Calculated properties

crystal	symmetry	system	method	remark	result
monoclinic NbP4Ta	#8	+3.6% uniaxial strain along [100]	WC	-	calculated bandgap 0.0 eV
tetragonal Ag3Bi2In3N2	#99	-	PET-OMat-S (machine-learned potential)	without LO-TO splitting	highest optical phonon frequency at Γ 352 cm^-1